First-principles data

When a (110) slab of SrPdPtAs2 (No. 129) (4.4 Å thick layer) is calculated with PET-OMat-S (machine-learned potential), the surface energy is 0.6 J/m2.

We ran CHGNet 0.3.0 (machine-learned potential) on the (11-20) surface of LaYO3 (P3m1) (5.7 Å film) and found that its surface energy is 1.0 J/m2.

We ran PET-OMat-S (machine-learned potential) on the (11-20) surface of AlB2-type YB2 (P6/mmm) (8.2 Å film) and found that its surface energy is 1.9 J/m2.

We ran optB88-vdW on a (11-20) slab of ordered PbS0.5Se0.5 (No. 166) (8.6 Å thick layer) (remark: doubtful: it includes the strain energy of another functional's geometry) and found that its surface energy is 0.4 J/m2.

In the lab, NbC (Fm-3m) shows a mean surface energy of 2.35 J/m². We ran MEAM (force field) on a (110) slab of rock-salt NbC (7.9 Å thick layer) and found that its surface energy is 2.7 J/m2.

We ran PBE on the (100) surface of matlockite-type SrFCl (P4/nmm) (10.4 Å film) and found that its surface energy is 0.4 J/m2.

When the (0001) surface of MoFe3 (P63/mmc) (4.0 Å film) is calculated with CHGNet 0.3.0 (machine-learned potential), the surface energy is 1.5 J/m2.

When a (100) slab of La2Sb (No. 139) (4.6 Å thick layer) is calculated with PBEsol, the surface energy is 0.9 J/m2.